formula  symmetry  theory  result  measured
arsenic triselenide (As2Se3)  R-3m  r2SCAN+rVV10  bulk modulus B0 40 GPa  As2Se3 (amorphous): bulk modulus 14 GPa
Li2Tl2PaSe4 (lithium thallium protactinium selenide)  C2/m  r2SCAN+rVV10  formation energy per atom -1.18 eV per atom  -
Ta4FeSi3  I4/mcm  r2SCAN  PDOS(EF) of tantalum 5d orbitals per eV per atom of Ta 0.45; PDOS(EF) of iron 3d orbitals per eV per atom of Fe 0.54; PDOS(EF) of silicon 3p orbitals per eV per atom of Si 0.085  -
Ag4AuBi intermetallic  Pmma  r2SCAN  CIELAB lightness L* 87; redness (a*) 0.00; CIELAB b* 1; colour coordinate C* (CIELAB) 1  -
LaRhZn4  F-43m  r2SCAN  VB1–VB2 splitting 1.44 eV  -
Ag6AuGa intermetallic  P4/mmm  r2SCAN  avg. Bader vol. (Ag) 16.9 Å^3; avg. Bader vol. (Au) 19.9 Å^3; avg. Bader vol. (Ga) 15.6 Å^3  -
Rb2Mg(SeO3)2  R-3m  r2SCAN shifted to the HSE06 gap  n(0) 1.75; clamped-ion dielectric permittivity ε(∞) 3.07; index of refraction n for 589 nm light 1.78; birefringence in the long-wavelength limit 0.141; refractive-index anisotropy at 589 nm 0.152; reciprocal dispersive power 44  -
ZrZn2Al5  I4/mmm  r2SCAN  volume-normalized absorption cross section of a small nanosphere in water (400–700 nm) 9.1 μm²/μm³; volume-normalized absorption cross section of a small nanosphere in water (700–1350 nm) 2.8 μm²/μm³  -